First-principles data

Within r2SCAN, a Zn atom (neighbours O at 1.89, 2.02, 2.03 and 2.05 Å; nearest metal In at 2.77 Å; 1.33 Å from the defect) at an O vacancy (charge +2; the missing O was bonded to 3 In and 1 Zn; nearest metals Zn at 1.3 Å, In at 2.3 Å, In at 2.4 Å, In at 2.9 Å and Zn at 3.2 Å) in amorphous In-Zn oxide (In:Zn = 5:1) (remark: such values missed their lab check; a learned potential made the glass; includes a lasting rearrangement of the glass) is found to have a zinc-67 quadrupolar coupling C_Q of -24.1 MHz and an EFG asymmetry parameter η of 0.34.

Within HSE06, Ge at the S position in rhombohedral molybdenum disulphide (lattice site of multiplicity 3 and Wyckoff letter a, bonded to 3 Mo, bond lengths averaging 2.40 Å) (remark: not converged with the cell's size) is found to have an E(0/−) - E$_{VBM}$ of 0.11 eV.

The recoil ejection of H from the surface of Si(110) with a monolayer of H in on-top sites (one per top-layer Si) (H on top of the slab with 1 H-Si bond to the surface, kicked 50° off the outward normal along a random unobstructed azimuth, 1.25 nm² lateral cell, 0 K) was studied in r2SCAN molecular dynamics (remark: this method missed its lab check on differences between elements' cohesive energies; from the kinematics of one elastic head-on hit from behind, so not a sputtering threshold), where its minimum He ion energy needed to transfer the threshold recoil energy equals 6.26 eV, its minimum Ne ion energy needed to transfer the threshold recoil energy equals 22.2 eV, its minimum Ar ion energy needed to transfer the threshold recoil energy equals 41.9 eV, its minimum Kr ion energy needed to transfer the threshold recoil energy equals 85.7 eV, its minimum Xe ion energy needed to transfer the threshold recoil energy equals 133 eV and its critical electron-beam energy for recoil ejection equals 1.85 keV.

an extra Rh atom in amorphous SnO2 (charge +3, Fermi level at mid-gap, mean over cells' lowest sites) was studied in r2SCAN+rVV10 on r2SCAN geometries (remark: not checked against measurements; a learned potential made the glass; charge or spin leaves the guest in some cells), where its solution energy relative to bulk Rh equals -1.91 eV and its solution energy referenced to the isolated Rh atom equals -7.70 eV.

Within HSE06, single Sn adatom on a freestanding 1T-PtSe$_2$ monolayer (remark: such sites, shapes and spins missed their lab check) is found to have a M$_{tot}$ (spin only, q = +2) of 0.0 Bohr magnetons, a distance from Sn to the nearest Se atom, charge state q = +2 of 2.80 Å, a Sn atom height h relative to the outer atomic plane of the sheet at charge +2 of 1.83 Å, a Bader partial charge on the Sn atom, cell charge +2 of 1.09 e, a M$_{tot}$ (spin only, q = +1) of 1 Bohr magnetons and a distance from Sn to the nearest Se atom, charge state q = +1 of 2.71 Å.

Within BEEF-vdW on rescaled rev-vdW-DF2 geometries, inward migration of N at the mixed Mo/Si-terminated (110) surface of tetragonal MoSi$_2$ (adsorbed nitrogen at 9.3 atoms per nm² (5 per cell), only the most loosely bound atom leaving the adlayer, from its most favorable surface site to its most favorable site at most 2.15 Å below the surface) (remark: not checked against measurements; the layer reconstructs the surface, and other reconstructions may be lower; metastable, as a structure with another adatom moved lies lower; a whole plane shifted sideways, so it may depend on the slab's size) is found to have an energy barrier for the entire pathway, neglecting zero-point vibrational energy of 1.14 eV.

An F atom (bonded to Ta; F-Ta 1.87 Å) of intact adsorbed TaF5 on bare Ru(0001) surface (adsorbate coverage of 0.99 per nm²) was studied in PBEsol ΔSCF on r2SCAN+rVV10 geometries (remark: not checked against measurements), where its ΔE$_B$(F 1s) + Φ(adsorbate-free surface), relative to the average over 5 F bonded to Ta in gaseous TaF$_5$ equals -3.56 eV.

An In atom (neighbours O at 2.05, 2.10, 2.21, 2.25 and 2.26 Å; nearest metal Ga at 3.01 Å; 4.67 Å from the defect) at an O vacancy holding one H (charge 0; as H on metal; the missing O was bonded to 1 In and 3 Zn; nearest metals Zn at 1.9 Å, Zn at 2.1 Å, Zn at 2.3 Å, In at 2.5 Å and Ga at 3.7 Å) in amorphous InGaZnO$_4$ generated with a cooling rate of 270 K/ps was studied in r2SCAN (remark: not checked against measurements; a learned potential made the glass; the structure isn't a minimum in HSE06; this method's Ga and In couplings were 30 to 70% too small in two measured radicals; the isotropic part lacks core polarization; this form is never the stable one in HSE06), where its isotropic ¹¹⁵In HFCC equals 240 MHz, its ¹¹⁵In A-tensor principal value (smallest by absolute value) equals 227 MHz, its second-strongest principal hyperfine coupling to the indium-115 nucleus equals 230 MHz and its ¹¹⁵In HFCC (largest-magnitude principal component) equals 263 MHz.

Cd on N's site in TiN (space group Fm-3m) was studied in RPBE on r2SCAN geometries (remark: not checked against measurements), where its heat of solution of cadmium (references: bulk Cd, N$_2$) equals 9.42 eV.

Within HSE06, oxygen vacancy (V_O) close to the interface between amorphous HfO$_2$ and amorphous In$_2$O$_3$ (depth 5.0 Å in a-In$_2$O$_3$ from interface 1, site with 4 In bonds, Fermi level at the a-In$_2$O$_3$ valence-band maximum, referenced to O$_2$ molecules) (remark: one site in one model; the defect moves or rebonds away from this site; not converged with the cell's size; a lower structure may be missing; not checked against measurements) is found to have an E^f (q = +2) of -3.39 eV.

Within optB88-vdW//rev-vdW-DF2, HCO(ads) → CH(ads) + O(ads) on C54-TiSi$_2$(131) (Si/Ti termination, a < b < c) (remark: the same calculation in rev-vdW-DF2 missed its lab check) is found to have an E$_a$ from the adsorbed reactant of 0.83 eV.

Ru at the Al position in tetragonal niobium trialuminide (space group I4/mmm, No. 139) (most favorable crystallographically distinct site) was studied in r2SCAN, where its net Bader charge of ruthenium equals -2.77 e, its local magnetic moment on Ru equals 0.63 Bohr magnetons, its defect relaxation volume equals 1.1 Å³, its nearest Ru–Al separation equals 2.64 Å and its nearest Ru–Nb separation equals 2.91 Å.

Cd on Ge's site in rutile GeO2 (space group P42/mnm) (charge -2, atom: Ge with 6 O at 1.80 to 1.94 Å, 2.9 Å from the defect) was studied in PBEsol ΔSCF on r2SCAN geometries (remark: such values missed their lab check), where its binding-energy shift of the Ge 2p photoemission peak from its position in the defect-free material equals -0.92 eV.

Within rev-vdW-DF2, the elementary step SiHCl$_3$* → SiCl$_3$* + H* on the Cl-precovered (7.6 per nm²) Si-terminated IrSi(011) surface, axes b < a < c (A = 1.57 nm²) (remark: this method missed its lab check on clean surfaces' barriers; the layer rearranges into a higher form than its reference, and a lower one may exist) is found to have an E$_a$ from the adsorbed reactant of 1.19 eV, an E$_{TS}$ − E(gas-phase reactant) of 0.87 eV and a ΔE$_a$,app (covered − clean), with gas-phase reference states of 1.30 eV.

interstitial H in amorphous In-Ga-Sn-Zn oxide (In:Ga:Sn:Zn = 2:1:1:2) (E$_F$ at CBM, ½H$_2$ as reference state, 145-atom structure no. 2) was studied in r2SCAN (remark: a learned potential made the glass; the activation energy is too high, to judge by measurements on In-Ga-Zn oxides), where its formation plus migration energy for long-range diffusion, from the lowest-energy site, charge state +1 equals 0.02 eV.

The reaction HF(g) → F(surface) + 1/2 H2(g) on initially bare 4H-SiC(11-20), after adsorbing 1.9 F per nm² (1.07 nm² cell) was studied in HSE06//r2SCAN+rVV10 (remark: r2SCAN+rVV10 missed its lab check on metals), where its mean ΔE$_{rxn}$ from zero up to this coverage equals -1.62 eV.

aqueous-phase scission of the silicon–oxygen bond in Si(OSiH$_3$)$_3$-OH (a molecular model for SiO$_2$) by NH$_3$ (3 additional explicit water molecules, 1 M etchant, associative mechanism) was studied in PBE0-D3(BJ)/SMD//B3LYP-D4 (remark: this method missed its lab check; a structure keeps a stray imaginary mode), where its Gibbs energy of the third reaction intermediate (adduct) minus the summed Gibbs energies of the individual reactants at 25 °C equals 99.4 kJ mol⁻¹.

Within r2SCAN, hydrogen interstitial (H_i) in amorphous Sn-Zn oxide with Sn:Zn = 2:1 (H bound to Zn/Sn at 1.73/1.85 Å, q = -1, no O closer to H than the one at 2.28 Å) (remark: a learned potential made the glass; this method's wavenumbers just missed their lab check) is found to have a maximum harmonic vibrational wavenumber of H of 1466 cm⁻¹ and a Bader charge of the hydrogen atom of -0.42 e.

Within HSE06 on r2SCAN geometries, a Zn atom (bonded to 5 O; 3.94 Å from the defect) at an O vacancy with one H 4.4 Å away (charge -1; as H on metal; the missing O was bonded to 2 In and 2 Zn; the metals nearest to the vacant site are In at 1.8 Å, In at 2.0 Å, Zn at 2.2 Å, Zn at 3.2 Å and In at 3.5 Å) in a-InZnO (In:Zn = 2:1) (remark: such values missed their lab check; a learned potential made the glass; the structure isn't a minimum in HSE06; it may ionize in a larger cell; metals trap two of the electrons, and in HSE06 such forms are almost never as stable as charge +1) is found to have a zinc-67 quadrupolar coupling C_Q of -20.6 MHz.

an isolated slab of 12 cation layers cut parallel to the (010) plane of β-Ga$_2$O$_3$ (space group C2/m) (pristine surface, indexed using lattice parameters 12.2, 3.0 and 5.8 Å) was studied in LDA on r2SCAN+rVV10 geometries (remark: not checked against measurements), where its surface energy γ (mean of both faces) equals 1.62 J m⁻², its excess energy over the bulk β (C2/m) phase equals 290.6 meV per cation and its absolute difference in E$_{vac}$ between the top and bottom surfaces equals 0.00 eV.

The band of the symmetric Hf-N stretch of NH2 bonded to Hf (one mode per cell) at the reacting site after the step N-Hf(NH2)(NEtMe)2* + NH3 → N-Hf(NH2)2(NEtMe)* + HNEtMe (earlier: Hf(NEtMe)4 binds at N-H and loses NEtMe as HNEtMe, then NH3 replaces the grafted group's NEtMe with NH2, releasing HNEtMe) on β-Si$_3$N$_4$(0001) with 6.0 NH$_2$/nm² and 6.0 NH/nm² (simulation cell of 1.5 nm²) was studied in PBEsol (remark: such values missed their lab check in r2SCAN+rVV10; the product may have lower forms; less sure, as it couples to atoms that were held), where its harm. freq. equals 586 cm⁻¹.

the metathesis reaction Al(CH$_3$)$_2$Cl + TiCl$_4$ → Al(CH$_3$)Cl$_2$ + Ti(CH$_3$)Cl$_3$ in the gas phase was studied in ωB97X-D3(BJ), where its Al–C bond distance (reacting bond, first reactant) equals 1.94 Å, its Al–C Mayer bond order in the first reactant (reacting bond) equals 1.10, its Hirshfeld charge of Al in the first reactant equals 0.58 e, its d(Ti–Cl) of the reacting bond in the second reactant equals 2.16 Å, its Mayer bond order of the reacting Ti-Cl bond in the second reactant equals 1.20 and its charge on the titanium centre in the second reactant by Hirshfeld partitioning equals 0.42 e.

Within TASK, O-deficient site (V_O) with added H close to the a-HfO$_2$/a-InGaZnO$_4$ interface (in the amorphous InGaZnO$_4$, 0.8 Å away from interface 1) (remark: one site in one model; shallow levels aren't counted; the passivant doesn't stay bonded at the defect; includes a wider rearrangement of the stack) is found to have an equilibrium charge state for E$_F$ = E$_{VBM}$ of a-InGaZnO$_4$ of 3 e and a stable charge q with the Fermi energy at the amorphous InGaZnO$_4$ conduction-band edge of 1 e.

the gas-phase protolysis TaH3Cp2 + CH3SH → TaH3(CH3S)Cp + CpH was studied in ωB97X-D3(BJ), where its Δ$_r$S(298 K, 1 bar) equals 18.0 J/(mol K) and its ΣZPE(products) − ΣZPE(reactants) equals -0.1 kJ mol⁻¹.

Ag at the Si position in alpha-quartz silica (overall spin moment 1 μB when the defect charge is 0, 0 μB when it is -1) was studied in HSE06 (remark: a lower electronic state was found; such values missed their lab check), where its free-to-bound emission linewidth at 0 K (electron capture in charge state 0) equals 0.49 eV and its luminescence band width at 0 K for capture of a hole by the defect with charge -1 equals 0.51 eV.

Within HSE06, the Nb-vacancy pair (Nb$_\text{Hf}$–v$_\text{O}$) in monoclinic hafnia (charge -3, spin 1, on the O site with 3 Hf at a mean 2.08 Å, about C1 symmetry, nucleus: Nb with 4 O at 2.10 to 2.24 Å and 1 Hf at 2.78 Å, part of the defect and with the most spin) (remark: not checked against measurements; the ground state is unsure) is found to have a ⁹³Nb quadrupole coupling constant e²Qq/h of -79.4 MHz and an EFG asymmetry parameter η of 0.64.

the CH$_3$* → CH$_2$* + H* step on Al-terminated D0₂₃-ZrAl$_3$(110) was studied in RPBE//rev-vdW-DF2, where its E$_a$ from the adsorbed reactant equals 1.44 eV.

Cr at the Si position in zinc-blende GeSi was studied in r2SCAN with HSE06 band edges (remark: unreliable, as a larger cell changes the relaxation energy greatly; this method missed its lab check on levels), where its structural relaxation energy after a defect of charge -1 captures a hole equals 0.13 eV.

Within harmonic transition-state theory on optB88-vdW//rev-vdW-DF2, the reaction Rh(EtCp)(chd)* → Rh(cyclo[C(CHCH3)CHCHCHCH])(chd)* + H* on Rh(211) precovered with 11.2 H per nm² (1.78 nm² cell, chd: 1,3-cyclohexadiene) (remark: the same calculation in rev-vdW-DF2 missed its lab check on clean surfaces' barriers; may be too fast, as any rise to the separated fragments isn't counted) is found to have a 200 °C forward rate constant, log10(k/s⁻¹) of 7.2, a 300 °C forward rate constant, log10(k/s⁻¹) of 8.2, a 400 °C forward rate constant, log10(k/s⁻¹) of 8.8 and a log10 of the reactive sticking coefficient at 300 °C, neglecting site blocking by the layer of 0.0.

A Zn atom (neighbours O at 1.92, 1.95 and 2.04 Å; nearest metal Zn at 2.66 Å; 1.81 Å from the defect) with the most spin in its sphere at an O vacancy holding one H (charge 0; as H on metal; the missing O was bonded to 4 Zn; nearest metals Zn at 1.5 Å, Zn at 1.6 Å, Zn at 1.8 Å, Zn at 2.4 Å and Zn at 3.5 Å) in a-GaZnO (Ga:Zn = 1:2) was studied in HSE06 on r2SCAN geometries (remark: a learned potential made the glass; this form is never the stable one in HSE06), where its spin-up minus spin-down s-electron count in the atomic PAW sphere equals 0.086 electrons, its spin-up minus spin-down p occupancy of the atom's PAW sphere equals 0.074 electrons and its net spin of d character in the atom's projector augmented-wave sphere equals 0.001 electrons.

A Zn atom (bonded to 4 O; to 5 O without the defect; 2.38 Å from the defect) at interstitial H (charge -1; as a hydroxyl; nearest metals Zn at 2.3 Å, Zn at 2.4 Å, Ga at 2.6 Å, Zn at 2.8 Å and Ga at 3.1 Å) in amorphous oxide with a metal composition of In:Ga:Zn = 1:2:1 was studied in r2SCAN (remark: such values missed their lab check; a learned potential made the glass; metals trap two of the electrons, and in HSE06 such forms are almost never as stable as charge +1; the sign means little, as η is near 1), where its zinc-67 quadrupolar coupling C_Q equals -17.3 MHz and its EFG asymmetry parameter η equals 0.92.

The Zr-N pair (Zr$_\text{Al}$–N$_\text{i}$) in w-aluminum nitride (charge -1, spin 1/2, about C1 symmetry, nucleus: Al with 5 N at 1.93 to 2.01 Å, 3.76 Å from the atom with the most spin) was studied in PBEsol on HSE06 geometries (remark: this charge is never the stable one), where its ²⁷Al quadrupolar coupling constant equals 2.11 MHz and its net unpaired spin inside the atomic Voronoi polyhedron equals 0.019 electrons.